{"formula": "a-TiO2 with a surface OH coverage of 4.1 per nm²", "case": "reaction [C4H10O3P]* + Ru(tmm)(CO)3 → [C4H10O3P]Ru(tmm)(CO)2* + CO (Ru(tmm)(CO)3 = tricarbonyl(trimethylenemethane)ruthenium) at a full inhibitor layer of butylphosphonic acid (bound by BuPO3H2 + OH* → PC4H10O3* + H2O; 3.4 per nm²), less one molecule per cell,, 1.46 nm² cell, gas at 10 Pa", "xc": "transition-state theory on optB88-vdW//r2SCAN+rVV10", "remark": "not checked against measurements; a lower path may exist; a spectator ligand has slipped on or left its metal; from a constrained structure, not a true saddle; one patch of a glass that a learned potential made; the constraint may raise the top; the reference layer relaxed to a lower form; the true top may be higher; with estimated vibrations", "log10 of the net turnover frequency in s⁻¹ at 150 °C, neglecting competing reactions": -14.6, "log10 of the net turnover frequency in s⁻¹ at 250 °C, neglecting competing reactions": -12.0, "log10 of the net turnover frequency in s⁻¹ at 350 °C, neglecting competing reactions": -10.2}
{"formula": "Pt(111) with 8.4 O/nm² on the terrace", "case": "etch step *PtO + *O → PtO2(g) (the Pt is an adatom, and takes O from the terrace), 1.07 nm² cell", "xc": "transition-state theory on rev-vdW-DF2//r2SCAN+rVV10", "remark": "not checked against measurements; the products lie above the transition state; the saddle may be that of another motion", "log10(k/s⁻¹) for barrier crossing at 25 °C": 5.9, "log10(k/s⁻¹) for barrier crossing at 250 °C": 9.0, "log10(k/s⁻¹) for barrier crossing at 600 °C": 10.6}
{"formula": "α-cristobalite SiO2(101) with 4.9 single silanols per nm²", "case": "surface O atom (bonded to Si, and to Si of the adsorbate; 0.1 Å above the adsorbate-free surface's top heavy atom) beside the adsorbed product of the step O-Si(SiCl3)Cl2* + H2O → O-Si(SiCl3)Cl(OH)* + HCl (earlier: Si2Cl6 binds at O-H and loses Cl as HCl; SiCl3 = trichlorosilyl), coverage 0.61 per nm²", "xc": "r2SCAN on r2SCAN+rVV10 geometries", "remark": "the product may have lower forms", "atoms-in-molecules (AIM) charge on O in the ground state [e]": -1.62, "net Bader charge of the core-ionized oxygen atom, core-hole charge included [e]": -0.91}
{"formula": "loss of I⁻ from LuI3 on gas-phase electron attachment to leave neutral LuI2", "xc": "r2SCAN-D4//ωB97X-D3(BJ)", "remark": "not checked against measurements", "minimum energy thermochemically required for the reaction at 0 K [eV]": 0.84}
{"formula": "MFM capacitor of tetragonal (P4mm) PbTiO3 (001) with its Ru-terminated RuAl(001) top and bottom electrodes shorted", "case": "17 cation planes thick, ending in PbO, CsCl-type RuAl strained to fit the film, abrupt single-domain model, at the interface that the polarization points away from", "xc": "r2SCAN+rVV10", "remark": "not checked against measurements; the electrode is strained by up to 8.0%", "areal number density of film O to electrode Ru contacts [per nm²]": 6.6, "shortest O(film)–Ru(electrode) distance [Å]": 1.86, "average O(film)–Ru(electrode) bond length [Å]": 1.86, "areal number density of film Pb to electrode Ru contacts [per nm²]": 6.6, "shortest Pb(film)–Ru(electrode) distance [Å]": 2.73, "average Pb(film)–Ru(electrode) bond length [Å]": 2.73}
{"formula": "amorphous Ga2O3", "case": "O atom (neighbours Ga at 1.86 Å (which has 5 O), Ga at 1.88 Å (4 O), Ga at 1.90 Å (5 O)), defect-free, quenched sample 4, rearranged to a lower form, 1 eV broadening, energy scale calibrated to ZnO's measured peak", "xc": "LAK with a full core hole on r2SCAN geometries", "remark": "such values missed their lab check; a learned potential made the glass", "O K-edge XANES onset energy at σ = 0.25 Mb [eV]": 532.99, "normalized first moment of the O K-edge XAS spectrum over 528–548 eV [eV]": 539.15, "energy of the 1st of 2 peaks in the oxygen K-edge X-ray absorption spectrum [eV]": 537.0, "photon energy of O K-edge absorption peak 2 of 2 [eV]": 541.7}
{"formula": "adsorbed NO splitting into N* and O* on Si-terminated MnP-type RhSi(011) (cell axes ordered b < a < c)", "xc": "rev-vdW-DF2", "remark": "not checked against measurements", "reaction energy E_rxn, non-interacting separate adsorbates [eV]": -1.12}
{"formula": "gas-phase dissociation GeMe3(NH2) → GeMe3 + NH2", "xc": "B2GP-PLYP-D3(BJ)//ωB97X-D3(BJ)", "remark": "not checked against measurements", "bond dissociation energy (BDE) at 0 K [eV]": 3.78}
{"formula": "HfO2 (Pbcn, SG 60) with indium at 18.8% of cation sites, charge neutrality being kept by oxygen vacancies at 4.69% of oxygen sites", "case": "stress-free, one quasi-random Hf26In6O61 cell", "xc": "r²SCAN", "remark": "not checked against measurements", "energy above the polar orthorhombic phase (Pca2_1) [meV per formula unit]": 65.4}
{"formula": "reaction chain-C6* → CCCCC* + C* on Al-terminated θ-CuAl2(001)", "case": "chain-C6: a chain of bare carbon atoms", "xc": "RPBE//rev-vdW-DF2", "remark": "the surface itself rearranges", "activation barrier relative to the adsorbed reactant [eV]": 1.50}
{"formula": "fcc Cu(111) / Ta-terminated CuAl2-type Ta2Si(110) junction", "case": "listed from the bottom up, matched at 4:1 surface cells, strained by up to 0.2%, each crystal's close-packed rows turned from the last one's by 29°", "xc": "PBEsol + Landauer transport", "remark": "the same calculation in r2SCAN missed its lab check on sharp joins of pure metals; an idealized interface; a lower structure may exist", "area-normalized resistance [fΩ m²]": 3.25, "electron reflection coefficient R (mean), bottom Cu side incidence [%]": 81.7, "averaged electron reflection probability from the overlying Ta2Si side [%]": 50.8, "Landauer–Büttiker conductance per unit area [×10¹⁵ S/m²]": 0.2036}
{"formula": "pseudomorphic Mo on Ti(0001)", "xc": "PBEsol", "remark": "the same calculation in r2SCAN+rVV10 missed its lab check on wetting; the slab's magnetism may be an artefact", "ΔEf (ML 1) per atom vs. unstrained bulk metal, negative for wetting [eV]": 0.46, "incremental formation energy per atom of layer 2 vs. unstrained bulk metal [eV]": 0.20, "incremental formation energy per atom of layer 3 vs. unstrained bulk metal [eV]": 0.36, "formation energy of the first monolayer per unit area, from the bulk metal and the bare substrate [J m-2]": 1.00, "energy released per atom on forming the first monolayer from free gas-phase atoms (positive if exothermic) [eV]": 6.66, "energy per atom to bury the first monolayer beneath the top substrate layer [eV]": -0.48}
{"formula": "gaseous SbH2F", "case": "name: fluorodihydridoantimony", "xc": "ωB97X-D3(BJ)", "charge on the Sb atom from Hirshfeld population analysis (HPA) [e]": 0.39, "partial charge per H atom (Hirshfeld) [e]": -0.06, "charge on the F atom from Hirshfeld population analysis (HPA) [e]": -0.28}
{"formula": "freestanding (010)-oriented monoclinic HfO2 (P21/c) thin film with a thickness of 6 cation layers", "case": "with 2 × (O replaced by NH) on each face per 26 Å² cell", "xc": "r2SCAN+rVV10", "remark": "not checked against measurements", "mean bond distance from surface N to its 4 nearest-neighbor cations [Å]": 2.16, "⟨q_Bader⟩ of surface N_4c [e]": -1.71, "average M–NH2 bond length for surface NH2 coordinated to 2 cations [Å]": 2.27, "avg. NH2 Bader charge (at the surface, bound to 2 cations) [e]": -0.64, "mean bond distance from surface O to its 2 nearest-neighbor cations [Å]": 1.99, "⟨q_Bader⟩ of surface O_2c [e]": -1.28}
{"formula": "Mg6/W(110)", "case": "unreacted with the surface", "xc": "PBEsol", "remark": "the same calculation in r2SCAN+rVV10 missed its lab check; a larger cell may hold a lower, longer shape", "energy of the heaped or upright form less the flat-lying form [eV]": 1.49}
{"formula": "dipolar dissociation (DD) channel e⁻ + SeH(SH) → [SH]⁻ + [SeH]⁺ + e⁻ (gas phase)", "xc": "PBE0-D3(BJ)//ωB97X-D3(BJ)", "remark": "not checked against measurements", "minimum energy thermochemically required for the reaction at 0 K [eV]": 9.99}
{"formula": "Mo(110), with half a layer of O in threefold hollows (2×1)", "case": "C atom (in C2H5O; bonded to 3 H and C) of reacted SiMe3(OEt) (split into C3H9Si (on O) and C2H5O (on Mo)), coverage 0.89 per nm²", "xc": "r2SCAN ΔSCF on r2SCAN+rVV10 geometries", "remark": "not checked against measurements; other products may be lower", "core-level C 1s binding-energy shift (relative to C bonded to 3 H and C in gaseous SiMe3(OEt), after adding the adsorbate-free surface's work function) [eV]": -0.43, "initial-state part of the C 1s shift (relative to C bonded to 3 H and C in gaseous SiMe3(OEt), after adding the adsorbate-free surface's work function) [eV]": 1.44, "final-state (screening) part of the C 1s shift (relative to C bonded to 3 H and C in gaseous SiMe3(OEt), after adding the adsorbate-free surface's work function) [eV]": -1.87}
{"formula": "AlCl* + H* -> Al* + HCl* on IrAl(110) (Al/Ir termination)", "xc": "harmonic transition-state theory on r2SCAN+rVV10//rev-vdW-DF2", "remark": "the same calculation in rev-vdW-DF2 missed its lab check on barriers", "log₁₀(k1/s⁻¹), forward step, per site with θ = 1 for each adsorbed reactant, T = 200 °C": -15.8, "log₁₀(k1/s⁻¹), forward step, per site with θ = 1 for each adsorbed reactant, T = 300 °C": -10.8, "log₁₀(k1/s⁻¹), forward step, per site with θ = 1 for each adsorbed reactant, T = 400 °C": -7.3, "base-10 logarithm of the per-site reverse rate constant in s⁻¹ at 300 °C and unit coverages": 12.4}
{"formula": "glassy GeO2", "case": "reaction Ge-O + HF → Ge-F + H-O of one molecule with one Ge-O bond, at one 1.76 Å bond picked for a low transition state, with the attacked Ge bonded to 4 O, and the leaving O to 2 Ge at an angle of 110° to the bond, with the molecule beside it, before it reacts", "xc": "r2SCAN+rVV10", "remark": "a learned potential made the glass; other bonds change too", "r(Ge_attacked–O_leaving) [Å]": 1.79, "r(Ge_attacked–F_molecule) [Å]": 3.85, "interatomic distance between the reacting molecule's F and the migrating H [Å]": 1.00, "interatomic distance between the departing O and the migrating H [Å]": 1.46}
{"formula": "c-BN", "case": "O on the N site, charge +1, no free-carrier scattering, 1e20 defects/cm³", "xc": "r2SCAN + T-matrix and Boltzmann transport", "remark": "this method missed its lab check on dopants that give free carriers; the defect's scattering is probably a little low", "average rate of phonon scattering by defects at 3 THz from bond-stiffness changes alone [ns⁻¹]": 0.018, "average rate of phonon scattering by defects at 4 THz from bond-stiffness changes alone [ns⁻¹]": 0.060, "average rate of phonon scattering by defects at 6 THz from bond-stiffness changes alone [ns⁻¹]": 0.35, "average rate of phonon scattering by defects at 8 THz from bond-stiffness changes alone [ns⁻¹]": 1.3, "average rate of phonon scattering by defects at 12 THz from bond-stiffness changes alone [ns⁻¹]": 11, "average rate of phonon scattering by defects at 16 THz from bond-stiffness changes alone [ns⁻¹]": 60}
{"formula": "Si-I", "case": "complex of O at an interstitial site and Li at an interstitial site, charge +1, atom: O with 2 Si at 1.65 Å and 1 Li at 1.87 Å, part of the defect", "xc": "HSE06 ΔSCF on r2SCAN geometries", "remark": "such values missed their lab check; one k-point can split like atoms by about 0.3 eV", "O 1s BE shift referenced to the O_i defect with charge 0 [eV]": 0.86}
{"formula": "pristine CoSi2(111) terminated by a complete Si–Co–Si triple layer", "case": "surface Si atom (bonded to 3 Co and 2 Si, and to N of the adsorbate; 0.1 Å above the adsorbate-free surface's top heavy atom; one of 2 alike) beside intact adsorbed SiH2(NEt2)2, coverage 0.91 per nm²", "xc": "PBEsol ΔSCF on r2SCAN+rVV10 geometries", "remark": "its lab check passed, but had no case like this; partly dissociated, with a bond stretched by over 18%; at best metastable, as a reacted form is lower", "Si 2p3/2 core-level binding energy (CLBE, Fermi-level reference, aligned to one measured peak) [eV]": 99.64, "ΔBE(Si 2p3/2) vs. the substrate peak [eV]": 0.06}
{"formula": "an isolated pair of neutral Zn and Sn atoms", "case": "lowest electronic state found, classical scattering by the repulsive part of the potential, by centre-of-mass energy", "xc": "scalar-relativistic ωB97M-V", "remark": "not checked against measurements", "momentum-transfer cross section at 100 eV [Å²]": 4.45, "momentum-transfer cross section at 300 eV [Å²]": 2.86, "momentum-transfer cross section at 1000 eV [Å²]": 1.56, "momentum-transfer cross section at 3000 eV [Å²]": 0.823}
{"formula": "C6H6 adsorbed on the Si-terminated (112) surface of tetragonal MoSi2", "xc": "RPBE//rev-vdW-DF2", "remark": "the same calculation in rev-vdW-DF2 missed its lab check", "adsorbate binding energy (negative = attractive) [eV]": 0.23, "formation energy w.r.t. CH4(g) + H2(g) [eV]": 7.23}